Simulation summary

At the DFT (r2SCAN) level, YI3 (space group R-3) shows a me* of 1.33 m_0.
According to DFT (r2SCAN), Tl3PS4 (space group I-43m, cubic) has a me* of 0.97 m_0.
According to r2SCAN+rVV10, NbS3-I (space group P-1, triclinic) has a me* of 0.61 m_0.
At the DFT (r2SCAN) level, TlAsO4 (space group I-4, tetragonal) shows a me* of 0.53 m_0.
According to HSE06 with spin-orbit coupling where it matters, Cs2HfI6 (space group Fm-3m) (carriers: both) has a me* of 1.44 m_0.
At the DFT (r2SCAN) level, manganese tungsten nitride (MnWN2) (space group R3m, rhombohedral) shows a me* of 1.21 m_0.
According to DFT (r2SCAN), sodium lead lanthanum selenide (NaPb2LaSe4) (space group I4/mmm, tetragonal) has a me* of 0.19 m_0.
According to DFT (r2SCAN), TaNbSe2Cl2 (space group Pmn21, orthorhombic) has a me* of 0.71 m_0.